DFT results

[DFT (r2SCAN)] VInO3 [P63/mmc], on the lattice of VGaO3: reflectance at 589 nm = 10.98 %, 589 nm refractive index = 1.984, absorption index k at 589 nm = 0.108, 193 nm refractive index = 2.383, absorption index k at 193 nm = 0.966
[r2SCAN+D3(BJ)] titanium molybdenum sulfide TiMo2S8 [P-3m1], at the lattice parameters of ZrMo2S8 (remark: doubtful: the result may have an error that comes from the set-up or the analysis): electron effective mass m* = 1.43 m_0
[DFT (r2SCAN)] platinum zirconium oxide Pt2Zr2O [P4/mmm]: C33 = 314.3 GPa, C44 = 51.86 GPa, isotropic Poisson ratio (VRH) = 0.412, speed of sound (longitudinal, polycrystalline) = 4.433 km/s, vt (polycrystal) = 1.710 km/s, Debye temperature from elastic constants = 229.4 K
[DFT-PBEsol] Sr-Mg-Hg compound SrMg2Hg2 [I4/mmm]: wavenumber of the lowest-lying optical phonon at the Brillouin zone centre (negative if imaginary) = 49.47 cm^-1